| Formula | Symmetry | Method | Result |
|---|---|---|---|
| hexagonal Nb2NiZn3 | P63/mmc, #194 | r2SCAN meta-GGA | magnetic moment at the Nb site 0.31 μ_B; magnetic moment at the Ni site 0.33 μ_B |
| trigonal PtAlIrO6 | P-31c, #163 | r2SCAN meta-GGA | magnetic moment at the Pt site 0.09 μ_B; magnetic moment at the Ir site 0.66 μ_B; magnetic moment at the O site 0.15 μ_B |
| LaIn2 | Imma | r2SCAN meta-GGA | magnetic moment at the La site 0.16 μ_B |
| tetragonal LaYSb | P4/nmm, #129 | r2SCAN+rVV10 | magnetic moment at the La site 0.16 μ_B; magnetic moment at the Y site -0.16 μ_B |
| tetragonal Co3Pt | I4/mmm, #139 | r2SCAN meta-GGA | magnetic moment at the Pt site 0.35 μ_B |
| trigonal Ac3NiGa2O9 | P-3m1, #164 | r2SCAN+U | magnetic moment at the Ni site 1.25 μ_B |
| rhombohedral Cs3Np3ZrS8 | R-3m, #166 | r2SCAN+rVV10 | magnetic moment at the Np site 3.60 μ_B; magnetic moment at the Zr site 0.09 μ_B |
| monoclinic Cs3Pu2ZrSe6 | C2/m, #12 | r2SCAN+rVV10 | magnetic moment at the Pu site 5.01 μ_B; magnetic moment at the Zr site 0.24 μ_B |
| cubic Na8VAs4 | Fd-3m, #227 | r2SCAN meta-GGA | magnetic moment at the V site 1.24 μ_B; magnetic moment at the As site -0.06 μ_B |
| La2Ni9Zn | Cmmm | r2SCAN meta-GGA | magnetic moment at the La site -0.05 μ_B |
| cubic RhPd7 | Fm-3m, #225 | r2SCAN meta-GGA | magnetic moment at the Rh site 1.27 μ_B |
| Gd3AmZr4O14 | R-3m | r2SCAN meta-GGA | magnetic moment at the Gd site 6.85 μ_B; magnetic moment at the Am site -5.43 μ_B |
| Y6GeSe4 | Cmcm | r2SCAN+rVV10 | magnetic moment at the Ge site -0.04 μ_B |
| trigonal RbNaMnCl6 | P312, #149 | r2SCAN+U+rVV10 | magnetic moment at the Mn site 3.15 μ_B; magnetic moment at the Cl site -0.05 μ_B |
| triclinic C16H18CuO10 | P-1, #2 | r2SCAN+rVV10 | magnetic moment at the Cu site 0.69 μ_B |
| triclinic Fe4Ni5Rh2 | P-1, #2 | r2SCAN meta-GGA | magnetic moment at the Rh site 0.71 μ_B |
| orthorhombic Eu(NH3)2(BH4)2 | Pbcn, #60 | r2SCAN+rVV10 | magnetic moment at the Eu site 6.74 μ_B |
| orthorhombic Zn(VO)2(PO4)2 | Fdd2, #43 | r2SCAN+U | magnetic moment at the V site 0.74 μ_B |
| EuNpO3 | Pnma | r2SCAN meta-GGA | magnetic moment at the Eu site 6.61 μ_B; magnetic moment at the Np site 2.73 μ_B |
| Sr2CoScAsO3 | P4/nmm | r2SCAN meta-GGA | magnetic moment at the Co site 0.64 μ_B |
| rhombohedral Mg2HfNi9 | R-3m, #166 | r2SCAN meta-GGA | magnetic moment at the Hf site -0.07 μ_B |
| monoclinic NaBa2CeSe4 | P2/m, #10 | r2SCAN+rVV10 | magnetic moment at the Ce site 1.02 μ_B |
| tetragonal Sc2FeRh5B2 | P4/mbm, #127 | r2SCAN meta-GGA | magnetic moment at the Sc site -0.05 μ_B; magnetic moment at the Fe site 3.47 μ_B |
| cubic SrNi3Pd4O12 | Im-3, #204 | r2SCAN+U | magnetic moment at the Ni site 1.57 μ_B; magnetic moment at the Pd site 0.10 μ_B |